{"formula": "Ir2 Ni1 O6 (001) surface", "sg": "P4₂/mnm", "case": "13.9 Å film", "xc": "SevenNet-l3i5 (machine-learned potential)", "surface energy [J/m2]": 1.56}
{"formula": "Au4 Ca5 In1 (101) surface", "sg": "P4/mmm", "case": "10.5 Å film", "xc": "HSE06", "remark": "doubtful: it includes the strain energy of another functional's geometry", "surface energy [J/m2]": 0.86}
{"formula": "AgGaTe2", "sg": "R3m", "case": "(11-20) surface, 4.4 Å film", "xc": "PBEsol", "surface energy [J/m2]": 0.17}
{"formula": "Ir2 Rh1 Sc4 (0001) surface", "sg": "R3̄m", "case": "7.3 Å film", "xc": "PBEsol", "surface energy [J/m2]": 1.20}